InCu₃O₂(010) surface in No. 64, 11.0 Å thick film | DFT-HSE06 | calculated Eg^dir 0.967 eV
Na₂Ti₆O₁₃ in No. 12, cadmium-on-sodium substitution (Cd(Na)), 1 in every 4 substituted | SOGGA11 (remark: doubtful: it includes the strain energy of another functional's geometry) | ΔE_sub 3.4 eV
Zr₃Ti₂S₁₀ in No. 12 | rVV10 | lowest zone-center optical phonon frequency (negative if imaginary) -62.06 cm⁻¹
Ir2PdSi2 in P4/mbm, (100) surface, 7.0 Å film | DFT-HSE06 | calculated band gap Eg 0.0 eV
RuIr₇ in No. 225, platinum-on-iridium substitution (Pt(Ir)) (next to 12 Ir), 1 in every 28 substituted | PET-OMat-S (machine-learned potential) | ΔE_sub 0.2 eV
VAl12 in Im-3 | DFT-HSE06 | calculated band gap Eg 0.0 eV
NiAgCu2 in R-3m | DFT-PBEsol | ΔHf 0.1 eV per atom
Ti₃Ga(001) surface in No. 59, 10.2 Å thick film | DFT-PBEsol | surface energy 2.0 J/m²
Ba₃Pd₂Ge₄(110) surface in No. 12, 15.9 Å thick film | HSE12s | electronic density of states near the Fermi level (within about 0.2 eV) 0.466 states/eV per atom
Y₆Ni₂LiCu₃Al₆ in No. 174 | DFT-PBEsol | atomic volume 19 A^3/atom
BaGeP₂ in No. 122 | r2SCAN+D3(BJ) | calculated band gap Eg 0.8 eV
Cu₂HgSnSeTe₃ in No. 8 | MACE-MPA-0 (machine-learned potential) | atomic volume 30 A^3/atom
Zr₄IrGa in No. 124, neutral zirconium vacancy (V(Zr)), 24-atom supercell, elemental reference states | DFT-HSE06 (remark: doubtful: it includes the strain energy of another functional's geometry) | E_form 2.9 eV
Ta₅WCN₅ in No. 6, neutral nitrogen vacancy (V(N)) (site 1 of 5), supercell of 24 atoms | BEEF-vdW | electronic density of states near the Fermi level (within about 0.4 eV) 0.245 states/eV per atom
η-Nb₃Cr₃C, tantalum-on-niobium substitution (Ta(Nb)), 1 in every 12 substituted | DFT-r2SCAN | cell parameter a 11.49 Å | avg. dopant–NN distance (2 neighbors) 2.169 Å | relative change in volume per atom -0.124 %
Nb₅Te₄(101) surface in No. 87, 13.7 Å thick film | DFT (LDA) | vacuum work function 4.0 eV
HgIn₄P₄S(112̄0) surface in No. 160, 6.2 Å thick film | DFT (LDA) | ionization potential 5.4 eV
SrMg2Rh in R3m, (11-20) surface, 11.5 Å film | DFT-r2SCAN | surface energy 0.8 J/m²
MgLaRhSi2 in I-4m2, Sn substituting for Si, 1 in 10 | DFT-r2SCAN | electronic density of states near the Fermi level (within about 0.4 eV) 0.466 states/eV per atom
Cd₃S₂Se in No. 186 | CHGNet 0.3.0 (machine-learned potential) | atomic volume 27 A^3/atom
BaSr₂Zn₄(100) surface in No. 71, 11.0 Å thick film | r2SCAN+SOC (remark: doubtful: it includes the strain energy of another functional's geometry) | surface energy 0.6 J/m²
W₂MoS₅Te in No. 156, arsenic-on-sulfur substitution (As(S)) (site 2 of 5), 1 in every 20 substituted | BEEF-vdW | ΔE_sub 1.8 eV
Ga₈Te₃Se₅ in No. 6, neutral interstitial tellurium (Teᵢ), 32-atom supercell, elemental reference states | TM (remark: doubtful: it includes the strain energy of another functional's geometry) | E_form 1.7 eV
KSrRhH6 in F-43m, (110) surface, 10.8 Å film | DFT-r2SCAN | E_vac − E_CBM 2.0 eV
NaTl₂BiI₆ in No. 146, tellurium-on-iodine substitution (Te(I)) (site 1 of 2), 1 in every 18 substituted | DFT-PBEsol | net spin magnetisation per cell 1 Bohr magnetons | max. atomic spin moment ms 0.315 Bohr magnetons
α-Cu₃V₂O₈, phosphorus-on-oxygen substitution (P(O)) (site 2 of 4), 1 in every 16 substituted | DFT-r2SCAN | electronic density of states near the Fermi level (within about 0.4 eV) 0.191 states/eV per atom | near-EF spin polarization -42.97 % | net spin magnetisation per cell 2.997 Bohr magnetons | max. atomic spin moment ms 0.671 Bohr magnetons
Y₂Ir₃Ga in No. 194, neutral iridium vacancy (V(Ir)), supercell of 36 atoms | r2SCAN+D3(BJ)-ATM+SOC | electronic density of states near the Fermi level (within about 0.4 eV) 0.601 states/eV per atom
CaPtSiGe2 in I4mm, Cd substituting for Ca, 1 in 5 | DFT-PBEsol | electronic density of states near the Fermi level (within about 0.4 eV) 0.327 states/eV per atom
HfTi₂Ga₂(100) surface in No. 127, 14.4 Å thick film | r2SCAN+SOC | vacuum work function 4.0 eV
K₂MgCoH₆ in No. 147, neutral interstitial hydrogen (Hᵢ), supercell of 30 atoms | DFT-PBEsol | electronic density of states near the Fermi level (within about 0.4 eV) 0.201 states/eV per atom
Ta in No. 194 | r2SCAN+D3(BJ)+SOC | electronic density of states near the Fermi level (within about 0.4 eV) 0.682 states/eV per atom
AgAl5 in P3m1, In substituting for Al (site 6 of 10), 1 in 40 | DFT-r2SCAN (remark: doubtful) | lattice constant c 27.63 Å